First-principles data

Task: estimate the r2SCAN result for a P_Ru substitutional defect at the Σ7 (321)[-111] symmetric tilt GB in RuAl (CsCl type) (substituting for Ru 1.1 Å from the boundary plane, one solute atom per 1.00 nm²) (remark: not checked against measurements).
Answer: bulk-to-segregation-site energy difference for the solute, substitutional in bulk RuAl as reference (negative = exothermic segregation) -1.27 eV

Task: estimate the PBEsol result for the Ta_Al substitutional defect at the coincidence interface between RuAl(110) and O-terminated SiO2(0001) (α-quartz) (one solute atom per 1.26 nm², matched at 10:6 surface cells, rotated by 0°, SiO2 strained by 1.1% and -1%) (remark: not checked against measurements; an idealized interface, with no sites tried inside the SiO2; the partner has distorted; the interface was relaxed in a higher electronic state).
Answer: E_seg at the most stable segregation site, relative to a substitutional site in bulk RuAl (negative if bound) 0.44 eV